Relaxed structures from a DFT study of an O vacancy holding one H in amorphous In-La oxide (In:La = 5:1)

They can include metastable forms and reference structures, such as a clean host or a free molecule. Learned potentials proposed many of the starting structures, and made any amorphous part.

A periodic cell (In50La10O90), relaxed in r2SCAN:
150
Lattice="12.7259 0 0 0 12.7259 0 0 0 12.7259" pbc="T T T"
In 2.301 7.293 0.043
O 6.351 1.741 0.127
O 0.411 2.701 0.198
In 7.809 10.834 0.284
In 1.926 4.157 0.499
O 8.186 3.998 0.624
La 8.407 6.313 0.636
O 3.788 3.026 0.739
In 0.763 0.63 0.826
In 5.918 3.807 0.825
O 3.808 10.105 0.8
O 10.374 7.672 0.953
La 4.014 12.359 0.982
O 11.271 4.743 1.082
O 1.383 11.312 1.084
O 9.712 11.659 1.099
O 6.062 5.984 1.22
O 1.162 6.007 1.302
O 6.295 11.788 1.293
In 11.976 6.649 1.731
La 5.347 8.557 1.699
In 10.428 9.67 1.704
O 8.138 9.272 1.802
O 8.926 1.65 1.871
O 2.953 7.867 1.996
In 6.844 0.899 2.148
In 12.207 3.126 2.191
In 1.933 9.65 2.219
O 2.21 0.798 2.393
O 12.02 0.962 2.382
O 12.648 8.7 2.362
O 1.511 3.664 2.568
In 10.043 0.077 2.826
O 6.58 3.154 2.8
In 3.354 2.54 2.886
O 4.215 4.549 2.919
O 4.901 0.843 3.012
In 8.769 3.502 2.961
O 8.283 5.641 3.139
In 6.074 5.49 3.4
O 10.802 3.648 3.63
La 2.658 6.033 3.585
O 5.637 10.037 3.63
In 7.808 10.312 3.634
O 10.059 10.572 3.602
O 7.885 12.45 3.657
O 11.234 6.622 3.78
O 4.959 7.211 3.8
O 2.592 10.646 3.859
La 0.842 12.644 4.18
In 12.212 8.483 4.395
In 9.204 7.021 4.454
O 7.729 8.484 4.709
La 4.648 11.843 4.81
O 10.525 0.402 4.882
O 3.756 2.538 4.941
O 8.13 2.568 4.895
In 5.867 2.684 4.887
O 12.665 10.493 4.871
O 1.095 4.917 5.079
In 11.76 4.955 5.054
O 1.328 7.852 5.159
O 6.358 4.712 5.345
In 5.374 8.575 5.308
In 8.268 0.581 5.608
O 10.527 8.627 5.684
In 10.739 11.019 5.695
O 0.77 1.864 5.761
O 6.055 0.802 5.917
In 1.864 9.888 5.906
O 2.433 12.001 5.919
In 2.316 3.463 6.215
O 3.425 5.456 6.27
O 8.967 6.285 6.344
O 6.015 10.357 6.314
O 8.688 11.352 6.287
In 11.384 1.644 6.506
O 10.938 3.714 6.469
O 3.598 8.894 6.524
La 8.516 4.11 6.746
In 1.501 6.4 6.751
O 12.056 6.284 6.855
O 12.253 12.442 6.862
In 5.36 5.279 7.143
O 5.918 7.378 7.053
La 8.213 8.679 7.058
In 1.664 0.584 7.287
O 9.314 1.302 7.438
O 5.898 3.173 7.538
O 3.047 2.069 7.646
In 11.493 8.266 7.578
O 0.614 9.576 7.66
In 5.012 1.28 7.786
O 10.52 10.241 7.812
O 1.288 4.547 7.9
In 4.177 7.806 8.241
In 11.888 4.543 8.326
In 5.703 10.869 8.29
O 4.047 12.156 8.272
In 8.849 11.838 8.378
O 11.839 2.27 8.589
O 7.177 5.119 8.596
O 2.19 7.18 8.718
In 12.13 11.427 8.652
O 6.853 12.682 8.719
O 7.627 10.142 8.853
O 9.847 4.276 8.98
O 4.399 5.776 9.195
O 9.085 7.859 9.212
O 1.176 12.687 9.211
In 9.854 2.057 9.415
O 12.092 7.499 9.369
O 5.126 9.173 9.501
In 6.383 3.49 9.617
In 1.115 8.748 9.616
In 2.204 5.092 9.729
In 8.712 5.905 9.737
O 10.379 12.527 9.688
O 5.122 1.759 9.947
In 3.061 12.241 10.117
O 12.307 10.186 10.238
O 7.927 2.286 10.341
O 12.669 4.534 10.354
La 0.391 1.9 10.534
O 2.339 3.151 10.464
In 7.524 8.841 10.483
O 2.457 10.274 10.649
In 6.589 0.44 10.791
O 7.176 6.783 11.115
In 5.124 6.165 11.183
La 10.915 8.299 11.192
O 4.911 11.88 11.204
O 5.485 4.135 11.436
In 3.923 2.428 11.48
O 10.491 2.435 11.47
O 9.892 5.988 11.472
In 4.444 9.778 11.454
O 9.099 9.916 11.484
In 10.428 11.769 11.743
In 11.184 4.391 11.772
O 2.762 5.49 11.768
O 0.851 8.342 11.783
O 8.355 12.694 11.817
O 2.614 0.692 11.87
O 12.429 12.636 11.881
In 0.679 10.579 12.005
O 4.226 7.767 12.069
O 6.422 9.44 12.172
In 8.592 2.103 12.464
O 11.491 10.096 12.705

A periodic cell (HIn50La10O89, charge +1), relaxed in r2SCAN:
150
Lattice="12.7259 0 0 0 12.7259 0 0 0 12.7259" pbc="T T T"
O 11.5 10.171 0.034
O 6.258 1.778 0.069
In 2.383 7.396 0.124
O 0.347 2.74 0.216
In 1.908 4.196 0.301
In 7.774 10.889 0.29
O 8.158 4.05 0.537
La 8.407 6.361 0.6
O 3.698 10.067 0.689
O 3.811 3.203 0.783
In 5.951 3.909 0.761
In 0.618 0.69 0.852
O 10.364 7.73 0.974
O 11.238 4.823 1.058
O 1.298 11.385 1.141
O 9.669 11.697 1.125
O 1.172 6.061 1.214
O 6.029 6.107 1.252
O 6.174 11.768 1.279
La 3.815 12.297 1.273
La 5.401 8.647 1.583
In 11.993 6.706 1.698
In 10.404 9.718 1.715
O 8.083 9.301 1.804
O 8.809 1.685 1.851
In 6.775 0.886 2.082
In 12.18 3.235 2.211
O 3.046 7.907 2.167
O 2.12 1.01 2.325
In 1.943 9.688 2.261
O 11.947 1.037 2.417
O 0.018 8.698 2.397
O 1.471 3.821 2.511
O 6.52 3.319 2.743
In 9.994 0.155 2.828
In 3.302 2.699 2.853
In 8.714 3.557 2.956
O 8.221 5.712 3.018
O 4.934 0.978 3.103
O 4.106 4.737 3.061
In 6.033 5.5 3.385
O 2.865 11.14 3.401
O 10.721 3.687 3.611
La 2.335 5.958 3.567
O 10.068 10.494 3.641
O 7.862 12.425 3.607
O 11.238 6.688 3.716
O 5.639 9.959 3.693
In 7.825 10.304 3.652
H 5.204 7.186 3.968
La 0.918 12.658 4.101
In 9.184 7.052 4.329
In 12.164 8.487 4.42
O 7.726 8.458 4.739
O 8.05 2.508 4.811
In 5.787 2.618 4.754
O 0.023 10.468 4.835
O 10.479 0.365 4.889
O 3.662 2.562 4.912
La 4.639 11.773 4.951
O 0.87 4.888 5.149
In 11.459 5.037 5.171
O 1.264 7.848 5.24
O 6.32 4.657 5.301
In 5.406 8.551 5.314
In 8.229 0.552 5.57
In 10.78 11.015 5.707
O 0.809 1.761 5.752
O 9.422 5.721 5.82
O 10.501 8.601 5.768
O 6.022 0.803 5.893
O 2.374 11.831 5.874
In 1.73 9.809 6.115
In 2.228 3.445 6.209
O 3.329 5.456 6.228
O 8.659 11.322 6.242
O 3.6 8.943 6.437
In 11.427 1.568 6.512
O 10.975 3.569 6.539
O 6.056 10.273 6.465
La 8.492 3.915 6.749
In 1.402 6.351 6.796
O 12.243 12.37 6.863
O 11.992 6.258 7.024
O 5.875 7.302 6.97
La 8.188 8.956 7.04
In 5.291 5.219 7.067
In 1.733 0.495 7.261
O 9.299 1.273 7.429
O 5.887 3.187 7.548
O 3.014 2.071 7.658
In 5.007 1.311 7.767
In 11.294 8.184 7.758
O 0.502 9.579 7.775
O 10.456 10.304 7.831
O 1.306 4.49 7.967
O 3.985 12.179 8.11
In 4.165 7.783 8.156
In 11.893 4.456 8.352
In 8.852 11.921 8.351
O 7.228 5.127 8.525
In 5.661 10.917 8.451
O 6.853 0.028 8.611
O 11.86 2.19 8.639
O 2.195 7.215 8.684
In 12.109 11.426 8.695
O 9.242 7.835 8.949
O 9.858 4.244 9.009
O 7.638 10.236 8.953
O 4.39 5.728 9.133
O 1.192 12.689 9.199
In 9.873 2.052 9.44
O 12.134 7.503 9.505
O 5.159 9.048 9.482
In 6.374 3.544 9.602
In 2.243 5.074 9.748
In 8.751 5.942 9.66
In 1.117 8.742 9.675
O 10.355 12.547 9.721
O 5.107 1.781 9.935
In 3.099 12.254 10.052
O 7.912 2.294 10.312
O 12.279 10.22 10.304
O 12.676 4.473 10.381
La 0.441 1.913 10.536
In 7.508 8.878 10.496
O 2.457 10.298 10.591
In 6.622 0.465 10.693
O 5.091 11.685 10.691
O 2.371 3.238 10.836
O 7.194 6.848 11.013
In 5.096 6.224 11.094
La 10.953 8.334 11.273
O 5.513 4.213 11.409
O 9.887 6.041 11.43
In 4.42 9.78 11.392
O 10.463 2.439 11.498
O 9.09 9.886 11.529
In 4.053 2.333 11.619
O 2.784 5.673 11.701
In 11.146 4.405 11.758
In 10.421 11.781 11.751
O 8.316 12.704 11.828
O 2.811 0.582 11.885
O 0.906 8.435 11.875
O 12.428 12.682 11.858
In 0.709 10.634 12.028
O 4.311 7.799 12.121
O 6.401 9.48 12.193
In 8.556 2.133 12.439

A periodic cell (HIn50La10O89, charge +1), relaxed in HSE06:
150
Lattice="12.7259 0 0 0 12.7259 0 0 0 12.7259" pbc="T T T"
O 11.487 10.176 0.045
O 6.291 1.812 0.093
In 2.37 7.38 0.116
O 0.38 2.713 0.219
In 1.886 4.204 0.317
In 7.757 10.9 0.296
O 8.164 4.064 0.523
La 8.409 6.347 0.598
O 3.725 10.066 0.69
O 3.803 3.218 0.761
In 5.958 3.918 0.75
In 0.616 0.675 0.873
O 11.291 4.831 1.019
O 10.368 7.73 0.979
O 1.317 11.374 1.126
O 9.663 11.709 1.131
O 1.172 6.077 1.249
O 6.053 6.112 1.253
O 6.169 11.794 1.266
La 3.813 12.291 1.284
La 5.384 8.629 1.576
In 11.989 6.712 1.716
In 10.366 9.722 1.704
O 8.077 9.325 1.798
O 8.8 1.695 1.868
In 6.779 0.886 2.082
O 3.054 7.91 2.148
In 12.176 3.233 2.189
O 2.127 1.004 2.33
In 1.957 9.686 2.259
O 11.951 1.038 2.426
O 0.055 8.684 2.422
O 1.46 3.82 2.502
O 6.517 3.347 2.742
In 9.993 0.165 2.829
In 3.295 2.715 2.828
In 8.703 3.558 2.979
O 4.09 4.768 3.036
O 8.22 5.71 3.016
O 4.951 0.986 3.102
In 6.025 5.488 3.384
O 2.872 11.142 3.397
O 10.721 3.711 3.574
La 2.318 5.957 3.556
In 7.833 10.296 3.649
O 10.07 10.465 3.641
O 7.871 12.413 3.609
O 11.232 6.7 3.727
O 5.657 9.946 3.705
H 5.247 7.194 3.955
La 0.947 12.655 4.117
In 9.181 7.029 4.338
In 12.166 8.499 4.424
In 5.774 2.605 4.736
O 8.04 2.504 4.821
O 7.761 8.461 4.755
O 0.028 10.478 4.847
O 10.473 0.356 4.888
O 3.655 2.6 4.87
La 4.647 11.748 4.958
O 0.865 4.885 5.145
In 11.459 5.021 5.169
O 6.296 4.635 5.301
O 1.244 7.846 5.269
In 5.428 8.55 5.327
In 8.226 0.551 5.567
In 10.788 11.021 5.71
O 0.814 1.737 5.767
O 9.429 5.675 5.793
O 10.53 8.603 5.79
O 6.006 0.805 5.891
O 2.386 11.822 5.883
In 1.725 9.803 6.131
In 2.23 3.438 6.196
O 3.315 5.433 6.243
O 8.668 11.341 6.256
O 3.604 8.953 6.41
In 11.424 1.552 6.526
O 10.978 3.545 6.526
O 6.057 10.274 6.476
La 8.488 3.905 6.758
In 1.389 6.331 6.797
O 12.229 12.368 6.88
O 11.989 6.23 7.045
O 5.839 7.279 6.962
La 8.23 9.003 7.034
In 5.275 5.205 7.063
In 1.751 0.49 7.268
O 9.293 1.275 7.435
O 3.038 2.059 7.606
O 5.884 3.193 7.582
In 5.018 1.314 7.776
In 11.288 8.158 7.765
O 0.513 9.602 7.794
O 10.452 10.319 7.829
O 1.305 4.482 7.971
In 4.147 7.795 8.136
O 4.003 12.192 8.135
In 11.891 4.424 8.344
In 8.857 11.928 8.358
O 7.239 5.114 8.543
In 5.664 10.914 8.46
O 6.862 0.013 8.621
O 11.843 2.178 8.653
O 2.185 7.234 8.662
In 12.108 11.419 8.698
O 9.28 7.811 8.862
O 9.854 4.242 8.995
O 7.639 10.224 8.961
O 4.372 5.751 9.134
O 1.205 12.707 9.2
In 9.868 2.054 9.449
O 12.131 7.539 9.52
O 5.122 9.055 9.471
In 6.395 3.537 9.619
In 8.766 5.962 9.629
In 2.253 5.058 9.736
In 1.115 8.749 9.677
O 10.34 12.543 9.739
O 5.126 1.785 9.957
In 3.104 12.245 10.063
O 7.914 2.279 10.316
O 12.275 10.234 10.316
O 12.642 4.438 10.373
La 0.428 1.915 10.549
In 7.496 8.908 10.52
O 2.45 10.303 10.604
In 6.621 0.454 10.69
O 5.103 11.665 10.68
O 2.369 3.211 10.775
O 7.209 6.883 10.983
In 5.133 6.249 11.05
La 10.962 8.351 11.287
O 5.517 4.245 11.4
O 9.873 6.062 11.411
In 4.41 9.772 11.393
O 10.434 2.459 11.507
O 9.085 9.88 11.543
In 4.032 2.348 11.604
In 11.112 4.422 11.732
O 2.699 5.652 11.699
In 10.416 11.785 11.762
O 8.297 12.698 11.836
O 2.865 0.571 11.889
O 0.911 8.445 11.878
O 12.422 12.686 11.882
In 0.697 10.633 12.032
O 4.293 7.773 12.098
O 6.386 9.482 12.203
In 8.538 2.137 12.447

A periodic cell (In50La10O90), relaxed in HSE06:
150
Lattice="12.7259 0 0 0 12.7259 0 0 0 12.7259" pbc="T T T"
In 2.301 7.283 0.046
O 6.377 1.767 0.146
O 0.44 2.679 0.193
In 7.802 10.84 0.279
In 1.906 4.169 0.531
O 8.209 3.996 0.628
La 8.414 6.291 0.638
O 3.787 3.054 0.721
In 0.765 0.619 0.834
In 5.932 3.811 0.812
O 3.84 10.107 0.797
O 11.349 4.746 1.047
O 10.379 7.665 0.969
La 4.023 12.356 0.961
O 1.401 11.299 1.063
O 9.712 11.662 1.101
O 6.091 5.968 1.236
O 6.301 11.81 1.274
O 1.184 6.028 1.357
In 11.983 6.652 1.748
La 5.339 8.553 1.698
In 10.409 9.669 1.694
O 8.132 9.293 1.792
O 8.916 1.647 1.891
O 2.963 7.886 1.989
In 6.843 0.896 2.152
In 12.204 3.111 2.181
In 1.935 9.655 2.221
O 2.216 0.788 2.386
O 12.023 0.954 2.386
O 12.66 8.698 2.377
O 1.497 3.639 2.566
In 10.039 0.071 2.831
O 6.571 3.169 2.805
In 3.353 2.542 2.865
O 4.19 4.567 2.921
O 4.902 0.835 2.998
In 8.758 3.495 2.979
O 8.279 5.635 3.145
In 6.064 5.476 3.401
O 10.802 3.681 3.597
La 2.668 6.052 3.593
O 5.649 10.029 3.626
In 7.812 10.308 3.626
O 10.059 10.56 3.595
O 7.881 12.441 3.668
O 11.228 6.628 3.792
O 4.979 7.215 3.797
O 2.574 10.65 3.86
La 0.86 12.64 4.187
In 12.205 8.498 4.395
In 9.198 7.004 4.453
O 7.763 8.498 4.719
La 4.652 11.84 4.799
O 10.518 0.394 4.882
O 3.753 2.56 4.909
O 8.12 2.568 4.905
In 5.857 2.683 4.883
O 12.659 10.505 4.881
O 1.095 4.919 5.072
In 11.765 4.954 5.052
O 1.299 7.853 5.182
In 5.381 8.579 5.306
O 6.34 4.699 5.353
In 8.262 0.584 5.617
O 10.547 8.622 5.704
In 10.735 11.024 5.7
O 0.764 1.842 5.765
O 6.037 0.817 5.925
In 1.862 9.884 5.908
O 2.439 11.992 5.927
In 2.313 3.459 6.197
O 3.418 5.448 6.281
O 8.953 6.272 6.332
O 5.969 10.382 6.302
O 8.698 11.372 6.31
O 10.941 3.703 6.45
In 11.375 1.633 6.517
O 3.59 8.872 6.49
La 8.514 4.103 6.757
In 1.493 6.385 6.751
O 12.057 6.269 6.873
O 12.241 12.444 6.882
O 5.91 7.379 7.044
In 5.353 5.279 7.148
La 8.233 8.637 7.063
In 1.66 0.575 7.285
O 9.312 1.332 7.433
O 3.046 2.057 7.596
O 5.885 3.184 7.573
In 11.536 8.279 7.571
O 0.632 9.583 7.669
In 4.998 1.297 7.795
O 10.531 10.24 7.811
O 1.284 4.543 7.894
In 4.16 7.817 8.217
In 11.885 4.511 8.31
In 5.704 10.869 8.283
O 4.071 12.18 8.305
In 8.846 11.802 8.392
O 11.827 2.259 8.6
O 7.186 5.109 8.616
O 2.178 7.186 8.708
In 12.125 11.43 8.662
O 7.613 10.096 8.829
O 6.876 12.646 8.751
O 9.845 4.276 8.963
O 4.396 5.814 9.186
O 9.087 7.85 9.221
O 1.183 12.698 9.209
In 9.848 2.05 9.416
O 12.088 7.541 9.377
O 5.064 9.199 9.475
In 6.398 3.481 9.633
In 1.12 8.753 9.624
In 2.18 5.091 9.724
In 8.726 5.903 9.736
O 10.358 12.51 9.692
O 5.134 1.766 9.969
In 3.062 12.235 10.127
O 12.315 10.193 10.242
O 7.932 2.28 10.348
O 12.648 4.511 10.335
O 2.346 3.138 10.396
La 0.4 1.903 10.538
In 7.556 8.845 10.49
O 2.453 10.281 10.663
In 6.584 0.434 10.797
In 5.158 6.19 11.136
O 7.194 6.795 11.118
La 10.924 8.308 11.196
O 4.91 11.878 11.218
O 5.48 4.164 11.426
O 10.475 2.446 11.468
In 3.9 2.457 11.465
O 9.894 5.989 11.471
In 4.446 9.769 11.451
O 9.108 9.921 11.486
In 11.174 4.392 11.754
O 2.671 5.476 11.765
O 0.864 8.345 11.789
In 10.427 11.771 11.752
O 8.346 12.696 11.825
O 2.636 0.703 11.859
O 12.426 12.637 11.892
In 0.671 10.575 12.005
O 4.222 7.743 12.056
O 6.427 9.446 12.147
In 8.59 2.099 12.472
O 11.485 10.094 12.707

A periodic cell (HIn50La10O89, charge -1), relaxed in r2SCAN:
150
Lattice="12.7259 0 0 0 12.7259 0 0 0 12.7259" pbc="T T T"
O 11.477 10.134 0.031
O 6.361 1.774 0.105
In 2.379 7.388 0.141
O 0.369 2.757 0.231
In 7.816 10.893 0.281
O 8.237 4.035 0.437
In 1.94 4.183 0.386
La 8.418 6.341 0.522
In 6.02 3.836 0.733
In 0.717 0.696 0.822
O 3.85 3.145 0.773
O 6.011 6.013 0.83
O 3.732 10.112 0.78
O 10.398 7.71 1.003
O 11.282 4.817 1.062
O 9.71 11.742 1.072
O 1.3 11.377 1.154
O 6.231 11.839 1.21
La 3.915 12.369 1.162
O 1.216 6.052 1.282
In 12.047 6.715 1.692
La 5.447 8.713 1.688
In 10.41 9.727 1.719
O 8.911 1.711 1.829
O 8.211 9.362 1.782
In 6.882 0.889 2.071
O 3.097 7.896 2.15
In 12.231 3.219 2.222
O 2.204 1.026 2.309
In 2.05 9.719 2.278
O 12.035 1.028 2.419
O 0.148 8.677 2.431
O 1.521 3.809 2.55
O 6.594 3.41 2.745
In 10.088 0.145 2.815
In 3.373 2.713 2.859
In 8.795 3.556 2.931
O 8.325 5.676 2.889
O 4.159 4.779 3.027
O 5.039 1.056 3.076
O 2.949 11.24 3.334
In 6.111 5.504 3.391
O 5.82 10.135 3.481
O 10.79 3.681 3.626
La 2.408 5.997 3.609
H 5.836 7.217 3.605
O 10.186 10.622 3.591
O 7.954 12.473 3.566
O 11.392 6.671 3.731
In 7.922 10.336 3.686
La 1.03 12.636 4.089
In 9.323 7.017 4.179
In 12.342 8.482 4.461
O 7.981 8.456 4.6
O 8.097 2.508 4.786
In 5.845 2.617 4.771
La 4.783 11.759 4.751
O 10.518 0.367 4.91
O 3.724 2.602 4.909
O 0.148 10.476 4.864
O 0.933 4.907 5.175
In 11.525 5.023 5.19
O 6.363 4.655 5.329
O 1.405 7.879 5.407
In 8.294 0.536 5.547
In 4.684 8.508 5.487
O 9.452 5.71 5.724
O 10.655 8.647 5.726
In 10.816 10.966 5.699
O 0.866 1.754 5.758
O 6.082 0.79 5.897
O 2.503 11.836 5.874
O 8.622 11.236 6.116
In 2.274 3.426 6.237
O 3.359 5.417 6.312
In 1.804 9.862 6.292
O 5.946 10.191 6.279
In 11.481 1.539 6.497
O 10.998 3.538 6.528
La 8.527 3.915 6.71
In 1.424 6.314 6.884
La 7.962 8.74 6.875
O 12.318 12.355 6.859
In 5.329 5.233 7.098
O 12.004 6.223 7.051
O 5.755 7.345 7.069
In 1.786 0.458 7.272
O 3.53 9.273 7.341
O 9.278 1.203 7.412
O 5.888 3.156 7.543
O 3.068 2.033 7.644
In 11.23 8.176 7.737
In 5.048 1.247 7.774
O 0.44 9.588 7.826
O 10.447 10.361 7.813
O 1.317 4.438 8.004
In 5.498 10.746 8.227
In 8.799 11.78 8.29
O 3.97 12.185 8.274
In 11.896 4.42 8.364
O 7.241 5.115 8.465
In 4.195 7.69 8.538
O 11.844 2.155 8.628
O 6.763 12.583 8.641
O 9.269 7.745 8.714
In 12.089 11.437 8.701
O 7.566 10.095 8.765
O 2.151 7.097 8.851
O 9.841 4.209 8.974
O 1.177 12.699 9.212
O 4.452 5.702 9.313
In 9.848 1.986 9.396
O 12.093 7.541 9.501
In 6.382 3.534 9.576
In 8.769 5.945 9.602
O 5.255 9.133 9.644
In 1.098 8.749 9.685
O 10.306 12.515 9.686
In 2.263 5.081 9.809
O 5.112 1.756 9.932
In 3.039 12.265 10.153
O 7.9 2.243 10.264
O 12.253 10.245 10.334
O 12.653 4.472 10.393
La 0.411 1.913 10.549
In 7.407 8.92 10.459
In 6.58 0.405 10.696
O 2.433 10.296 10.671
O 2.347 3.228 10.776
O 7.245 6.868 10.936
O 4.9 11.897 11.176
La 10.931 8.335 11.263
O 5.512 4.099 11.383
O 9.91 6.036 11.381
In 5.18 6.158 11.404
O 9.066 9.893 11.424
O 10.484 2.413 11.45
In 4.43 9.848 11.492
In 4.017 2.362 11.563
In 10.434 11.777 11.714
In 11.131 4.383 11.774
O 2.826 5.607 11.815
O 8.318 12.683 11.778
O 2.622 0.692 11.929
O 0.869 8.394 11.889
O 12.415 12.678 11.877
O 4.233 7.851 12.049
In 0.684 10.607 12.067
O 6.423 9.469 12.253
In 8.584 2.094 12.395

A periodic cell (HIn50La10O89, charge -1), relaxed in HSE06:
150
Lattice="12.7259 0 0 0 12.7259 0 0 0 12.7259" pbc="T T T"
O 6.403 1.798 0.141
In 2.369 7.359 0.124
O 11.476 10.152 0.056
O 0.431 2.733 0.234
In 7.804 10.902 0.285
O 8.233 4.057 0.362
In 1.914 4.209 0.48
La 8.404 6.324 0.506
In 6.03 3.845 0.713
O 6.018 6.013 0.735
In 0.742 0.687 0.834
O 3.839 3.16 0.758
O 3.766 10.12 0.78
O 11.369 4.817 1.013
O 10.4 7.713 1.021
O 1.338 11.371 1.135
O 9.706 11.764 1.072
O 6.227 11.862 1.194
La 3.923 12.374 1.169
O 1.228 6.088 1.358
In 12.043 6.719 1.717
La 5.449 8.764 1.73
In 10.374 9.74 1.71
O 8.916 1.738 1.847
O 8.206 9.403 1.792
In 6.894 0.885 2.077
O 3.128 7.907 2.104
In 12.228 3.203 2.207
O 2.227 1.019 2.32
In 2.071 9.715 2.266
O 12.049 1.024 2.419
O 0.193 8.667 2.453
O 1.509 3.799 2.576
O 6.591 3.447 2.743
In 10.098 0.152 2.82
In 3.38 2.727 2.846
O 8.35 5.647 2.854
In 8.791 3.546 2.984
O 4.144 4.822 3.008
O 5.066 1.069 3.091
O 2.964 11.222 3.342
In 6.095 5.474 3.43
H 6.046 7.202 3.499
O 5.87 10.179 3.49
O 10.803 3.7 3.597
La 2.407 6.033 3.62
O 10.206 10.632 3.579
O 7.984 12.488 3.564
O 11.381 6.686 3.741
In 7.959 10.352 3.709
La 1.06 12.632 4.102
In 9.309 6.975 4.154
In 12.345 8.5 4.454
O 8.059 8.47 4.608
O 8.082 2.504 4.809
In 5.835 2.593 4.772
La 4.785 11.721 4.783
O 10.517 0.358 4.922
O 3.727 2.658 4.877
O 0.15 10.497 4.872
O 0.935 4.924 5.169
In 11.532 5.016 5.189
O 6.338 4.632 5.354
O 1.381 7.882 5.42
In 4.62 8.436 5.508
In 8.295 0.531 5.555
O 9.449 5.657 5.675
O 10.714 8.687 5.744
In 10.812 10.963 5.706
O 0.865 1.744 5.752
O 6.068 0.782 5.91
O 2.497 11.823 5.894
O 8.601 11.231 6.103
In 2.269 3.43 6.224
O 3.352 5.41 6.344
In 1.753 9.87 6.311
O 5.885 10.168 6.324
In 11.482 1.527 6.504
O 10.998 3.521 6.513
La 8.528 3.913 6.726
In 1.412 6.313 6.886
La 7.875 8.718 6.87
O 12.33 12.366 6.887
In 5.312 5.218 7.131
O 11.996 6.21 7.061
O 5.73 7.321 7.097
In 1.772 0.46 7.275
O 3.456 9.171 7.278
O 9.277 1.189 7.418
O 3.083 2.007 7.569
O 5.876 3.152 7.582
In 11.206 8.165 7.729
In 5.04 1.249 7.789
O 10.453 10.409 7.811
O 0.433 9.61 7.865
O 1.3 4.441 7.982
In 11.892 4.394 8.348
In 5.55 10.786 8.266
In 8.817 11.771 8.291
O 3.996 12.18 8.299
O 7.246 5.085 8.49
O 11.83 2.146 8.635
In 4.165 7.702 8.562
O 9.245 7.694 8.571
In 12.091 11.442 8.718
O 6.796 12.575 8.663
O 7.594 10.08 8.78
O 2.116 7.091 8.869
O 9.839 4.209 8.963
O 1.195 12.715 9.221
O 4.434 5.737 9.327
In 9.851 1.977 9.405
O 12.038 7.588 9.513
In 6.407 3.501 9.595
In 8.78 5.962 9.573
O 5.239 9.165 9.627
In 1.067 8.742 9.7
O 10.299 12.516 9.713
In 2.243 5.073 9.796
O 5.126 1.739 9.96
In 3.048 12.263 10.165
O 7.913 2.222 10.269
O 12.626 4.448 10.376
O 12.235 10.263 10.358
In 7.384 8.95 10.486
La 0.411 1.922 10.556
O 2.367 3.155 10.561
In 6.579 0.396 10.71
O 2.416 10.304 10.681
O 7.263 6.902 10.895
O 4.918 11.86 11.149
La 10.938 8.361 11.305
O 5.49 4.099 11.362
O 9.901 6.066 11.361
In 5.233 6.171 11.371
In 3.971 2.413 11.53
O 10.471 2.432 11.458
In 4.411 9.832 11.495
O 9.055 9.88 11.451
In 11.1 4.406 11.738
In 10.44 11.791 11.733
O 2.701 5.54 11.823
O 8.304 12.678 11.79
O 2.669 0.695 11.937
O 4.153 7.813 11.912
O 0.861 8.396 11.898
O 12.424 12.685 11.901
In 0.68 10.612 12.069
O 6.401 9.454 12.277
In 8.582 2.098 12.404
